Calculated properties

pristine GaN(10-10), surface Ga atom (bonded to 3 N, and to Br of the adsorbate; 0.2 Å below the adsorbate-free surface's top heavy atom) beside intact adsorbed HBr, adsorption density 1.01 nm⁻² by r²SCAN ΔSCF on r²SCAN+rVV10 geometries (remark: its lab check passed, but had no case like this; its calibration, in a metal, may not carry over; at best metastable, as a reacted form is lower) -> EB(Ga 2p3/2) (adsorbate-free surface E_vac = 0, calibrated to one experimental line) 1122.15 eV
pristine (010) facet of β-phase Ga2O3, surface Ga atom (bonded to 3 O, and to Cl of the adsorbate; level with the adsorbate-free surface's top heavy atom) beside intact adsorbed MoO2Cl2, adsorption density 0.73 nm⁻² by HSE06 ΔSCF on r²SCAN+rVV10 geometries (remark: its lab check passed, but had no case like this; the surface is metastable, as it has a lower form; its calibration, in a metal, may not carry over; at best metastable, as a reacted form is lower) -> EB(Ga 2p3/2) (adsorbate-free surface E_vac = 0, calibrated to one experimental line) 1123.29 eV
(0001)-oriented α-Al2O3 with its surface hydroxylated to 15.3 bridging OH per nm², Ga atom (in C2H5Ga; bonded to C, and to 3 O of the surface) of the adsorbed product of the step O-H* + O-GaEt2* → (O)2GaEt* + C2H6 (earlier: GaEt3 binds at O-H and loses Et as C2H6), adsorption density 0.73 nm⁻² by PBEsol ΔSCF on r²SCAN+rVV10 geometries (remark: its lab check passed, but had no case like this; its calibration, in a metal, may not carry over; the product may have lower forms) -> EB(Ga 2p3/2) (adsorbate-free surface E_vac = 0, calibrated to one experimental line) 1120.86 eV